Computed values

KLiWO4 (space group I-4) | PET-OMat-S (machine-learned potential) | Voigt–Reuss–Hill shear modulus 6.77 GPa | Young's modulus E in the Hill approximation 18.55 GPa | second-order elastic constant C11 32.45 GPa | second-order elastic constant C12 19.85 GPa | second-order elastic constant C13 20.50 GPa | second-order elastic constant C33 28.78 GPa
BaSrW2O8 (space group I-4) | HSE06 | formation energy from the elements -2.69 eV atom⁻¹
SbSe2 (space group C2/m, no. 12) | MS1 | calculated band gap 0.92 eV
Hf3ZrO8 (space group Cm) | B3LYP (remark: doubtful: it includes the strain energy of another functional's geometry) | energy relative to the Pm ordering -0.120 meV/atom
MgYCu2 (space group Fm-3m, no. 225) | PBEsol (remark: without LO-TO splitting) | highest Γ-point phonon frequency 239 1/cm
Sr3Mn2O5 (space group Immm, no. 71) | r2SCAN | electronic DOS in a window of about ±0.2 eV centered on the Fermi energy 0.132 states/eV per atom | spin polarization near E_F 12.35 % | highest spin moment of any atom 3.398 Bohr magnetons
SnHg2STe2 (space group P3m1, no. 156) | PET-MAD-S 1.6 (machine-learned potential) | mean atomic volume 33.1 Å^3/atom
CaLa3Pt2Si2 (space group Pm, no. 6) | PBEsol | mean atomic volume 24.6 Å^3/atom
CaBePH (space group P3m1) | PBEsol (remark: without LO-TO splitting) | highest Γ-point phonon frequency 1387 1/cm
Hf2Co3NiSi4 (space group C222) | SevenNet-l3i5 (machine-learned potential) | bulk modulus B 195 GPa
Ga3AlBSb5 (space group R3m, no. 160) | HSE06 (remark: doubtful: it includes the strain energy of another functional's geometry) | formation energy from the elements -0.03 eV atom⁻¹
Ca4N4ClF (space group C2, no. 5) | r2SCAN | mean atomic volume 15.9 Å^3/atom